PET-OMat-S (machine-learned potential) predicts that FePtNi2 (Cmmm) has a bulk modulus of 185 GPa.
GFN1-xTB (tight binding) predicts that monoclinic SnSi4C3Ge2 (#8) has a density of states within about 0.4 eV of the Fermi level of 0.126 states/eV per atom.